Computed values

formula; symmetry; system; theory; remark; E_surf [J/m²]
LiRhSnO₄; No. 74; (031) face; DFT-r2SCAN; may be polar; 1.32
SmSc(BO3)2; R-3; (10-14) surface; DFT-r2SCAN; -; 0.88
CaUPt₂Ge₂; No. 31; (011) face; DFT-r2SCAN; -; 1.02
Bi₃SbS₆; No. 11; (101) face; r²SCAN+rVV10; -; 0.34
cesium lithium chromate; No. 14; (010) face, non-spin-polarized; DFT-r2SCAN; -; 0.30
TaMo₂Be₂; No. 127; (111) face; DFT-r2SCAN; -; 3.46
Fe₅Co₄Ge; No. 12; (312̄) face; DFT-r2SCAN; -; 2.41
barium manganate(V); No. 166; (0001) face; DFT-r2SCAN; -; 0.50
Sc3TaN4; P63/mmc; (10-12) surface; DFT-r2SCAN; -; 2.36
Hf₄CN; No. 109; (101) face; DFT-r2SCAN; -; 2.27
half-Heusler MnPtSn; -; (110) face; DFT-r2SCAN; -; 1.18
Ti₃W₂O₁₂; No. 60; (001) face; DFT-r2SCAN; -; 0.57
Sc₂InO; No. 63; (131) face; DFT-r2SCAN; -; 1.17
ordered GaSb₀.₇₅As₀.₂₅; No. 215; (110) face; r²SCAN+rVV10; -; 0.69
Ca2N; R-3m; (0001) surface; r²SCAN+rVV10; -; 0.57
Sc3MoN4; I-43m; (100) surface; DFT-r2SCAN; -; 1.39
CaNbO3; Pnma; (120) surface; DFT-PBEsol; -; 1.30
Sc3Se2S2; C2/m; (101) surface; r²SCAN+rVV10; -; 0.70
CuAlTeS; I212121; (011) surface; DFT-r2SCAN; -; 0.42
SrSmFeO₄; No. 107; (101) face; DFT-r2SCAN; may be polar; 1.11
SrPtSi; No. 198; (201) face; r²SCAN+rVV10; -; 1.33
Mn₃Co₄Ge; No. 166; (101̄0) face; DFT-r2SCAN; -; 2.41
Nb₂V₂C₃; No. 12; (201) face; DFT-r2SCAN; -; 2.31
ScHf₂Sn; No. 63; (010) face; DFT-r2SCAN; -; 0.84